DFT results

orthorhombic F4LiMn (space group P21212); r2SCAN+U; atomic volume 10.7 Å3/atom